| compound | symmetry | case | experiment | theory | remark | CBM depth below vacuum [eV] |
|---|---|---|---|---|---|---|
| Cs2AgAuCl6 | I4/mmm | (100) surface, 10.8 Å film | - | r2SCAN | - | 5.3 |
| La2MgO4(1 1 0) slab | #64 | 7.5 Å film | - | HSE06 | - | 1.2 |
| Al4PAsSb2(11-20) slab | #156 | 4.1 Å film | - | LDA | - | 4.0 |
| AlAs (aluminum arsenide) | - | (1 1 0) slab, 4.0 Å film | AlAs (zincblende, F-43m): electron affinity = 3.5 eV (298 K) | PBEsol | - | 3.8 |
| CdGePAs | Cc | (010) surface, 12.4 Å film | - | PBEsol+D3(BJ) | - | 4.4 |
| GeS (germanium monosulfide) | - | sheet | - | rMS-RPBEl | doubtful | 3.7 |
| GaInNAs(11-20) slab | #160 | 9.3 Å film | - | r2SCAN+D3(BJ) | - | 4.6 |
| ZnCsAs(11-20) slab | #187 | 4.2 Å film | - | PBEsol+D3 | - | 1.0 |